[r2SCAN] TaWSi3P [Amm2]: density = 9.62 g/cm3, energy above the convex hull of competing phases = 171 meV per atom, atomisation energy per atom = 5.88 eV atom⁻¹, electronic DOS g(E_F) = 0.30 per eV per atom
[r2SCAN] Bi9AuNb4W4O36 [Pm]: density = 8.40 g/cm3, energy above the convex hull of competing phases = 62 meV per atom, atomisation energy per atom = 5.40 eV atom⁻¹